Calculated properties

compound  symmetry  system  experiment  method  remark  result
MgZn3Te4  #25  Sb_Zn center (site 2 of 2), substitution level 1/12  -  DFT-r2SCAN  -  length of lattice vector a 4.418 angstrom; unit cell dimension b 8.745 angstrom; lattice parameter c 6.356 angstrom; average bond length at the dopant site (4 nearest neighbors) 3.047 angstrom; per-atom volume change ΔV/V_0 2.909 %
Ta2Si  #140  -  -  vdW-DF-cx  -  N(E) within ~0.4 eV of E_F 0.594 states/eV per atom
Y2Al3SnSi(010)  #8  4.1 Å thick layer  -  DFT-r2SCAN  -  work function φ 4.2 eV
Pb  Fm-3m  (001) surface, 7.4 Å film  Pb (fcc, Fm-3m): mean surface energy 0.6 J/m²  EAM (force field)  -  γ_surf 0.6 J m⁻²
CuAl7  #12  (001) biaxial strain ε = -3.6% (a {111} plane of the underlying cubic structure)  -  DFT-PBEsol  -  length of lattice vector a 9.349 angstrom; unit cell dimension b 5.420 angstrom; lattice parameter c 4.948 angstrom
SnGe2C3(010)  #44  15.0-Å-thick slab passivated with hydrogen  -  HSE06@PBE  -  electron affinity (EA) 2.3 eV
TiSnS4  #12  free-standing 2D crystal, 3-layer stack  -  PBE+D3(BJ)  doubtful  N(E) within ~0.2 eV of E_F 0.150 states/eV per atom
Sr4ZrSn3O12  #83  -  -  DFT (LDA)  doubtful  hole effective mass (harmonic mean over directions) 1.978 m0